Within RPBE, a single Y atom adsorbed on Ru(10-10) (remark: the same calculation in r2SCAN+rVV10 missed its lab check on metal adatoms; the program warned about an electronic state; the slab's magnetism may be an artefact) is found to have an E_ads (vs. isolated atom, negative = bound) of -5.614 eV. a single In adatom on W(110) was studied in RPBE (remark: the same calculation in r2SCAN+rVV10 missed its lab check on metal adatoms), where its E_ads (vs. isolated atom, negative = bound) equals -2.606 eV. Within rev-vdW-DF2, a single Ir adatom on monolayer MoTe2 (remark: the same calculation in r2SCAN+rVV10 missed its lab check on metal adatoms) is found to have an E_ads (vs. isolated atom, negative = bound) of -3.658 eV. a single Ni adatom on graphene with its in-plane lattice constant expanded by 3% in both directions was studied in r2SCAN+rVV10 (remark: this method missed its lab check on metal adatoms), where its E_ads (vs. isolated atom, negative = bound) equals -1.539 eV.